First-principles data

compound	symmetry	method	result
Ni3Rh2Te8	C2/m	HSE06 hybrid DFT	sizes of the largest moments within atomic spheres (Ni) 1.10 μB
Cs2CuBr2Cl2	Cmce	HSE06 hybrid DFT	sizes of the largest moments within atomic spheres (Cu) 0.62 μB